Simulation summary

Calculations on CaInSb in P4/nmm with HSE06 with spin-orbit coupling yield a calculated band gap of 0.00 eV. Calculations on antifluorite K2O with HSE06 hybrid DFT yield a calculated band gap of 3.15 eV. With DFT (PBEsol), we obtain for CoGa4Al in I4/mcm, No. 140 a calculated band gap of 0.00 eV. Calculations on Mg2SiO4 in P-3m1, No. 164 with DD-r2SCANH yield a calculated band gap of 8.99 eV. As measured, Mg2SiO4 (forsterite, Pnma) has a band gap of 7.8 eV.